With SevenNet-l3i5 (machine-learned potential), we obtain for BeCd$_5$S$_6$ (No. 156) a lowest optical phonon at the zone centre (negative if imaginary) of 23.56 cm⁻¹.
With PET-OMat-S (machine-learned potential), we obtain for Rb2HgF6 (Fm-3m) a volume of 19.9 Å³ per atom.